Simulation summary

SiF2CH3/IrSi(011), Si-terminated, axes b < a < c
functional: RPBE//rev-vdW-DF2
remark: the same calculation in rev-vdW-DF2 missed its lab check; some starts fell apart, so it may be short-lived
formation energy ΔE_f with respect to gaseous CH4, SiH4, HF and H2: -2.52 eV

reaction Mo((CH3)3CN)2Cl2(g) + 3/4 (CH3)2NNH2(g) → Mo(s) + 5/2 CH3C(CH3)NH(g) + 3/4 CH3NCH2(g) + 1/4 CH3CN(g) + 2 HCl(g)
functional: ωB97M-V with measured sublimation enthalpies
remark: this method missed its lab check
ΔH(298 K) of reaction: 1.18 eV